Computed values

rev-vdW-DF2 gives adsorbed IrF4 on Ir(111) (remark: this method missed its lab check) an Ead (negative = bound) of -2.69 eV and a formation energy referenced to solid Ir and gas-phase HF and H2 of 2.10 eV.